DFT results

[PET-OMAD-S (machine-learned potential)] AlGaNAs in Pm: energy relative to the Cm ordering with 67% unlike pairs = -27.32 meV/atom